Computed values

| crystal | space group | method | result |
|---|---|---|---|
| Sr2(O2)F2 | #12 | r2SCAN | ⟨q_Bader⟩(Sr) 1.67 e; ⟨q_Bader⟩(O) -0.80 e; ⟨q_Bader⟩(F) -0.86 e |
| SrCa3Zn4 | P4/mmm | r2SCAN | ⟨q_Bader⟩(Sr) 1.22 e; ⟨q_Bader⟩(Ca) 1.29 e; ⟨q_Bader⟩(Zn) -1.27 e |
| Sr3Mn2ScO9 | #164 | r²SCAN+U | ⟨q_Bader⟩(Sr) 1.63 e; ⟨q_Bader⟩(Mn) 2.02 e; ⟨q_Bader⟩(Sc) 2.06 e; ⟨q_Bader⟩(O) -1.22 e |
| La2Pt4Sb3As | #115 | r2SCAN | ⟨q_Bader⟩(La) 1.66 e; ⟨q_Bader⟩(Pt) -1.04 e; ⟨q_Bader⟩(Sb) 0.32 e; ⟨q_Bader⟩(As) -0.12 e |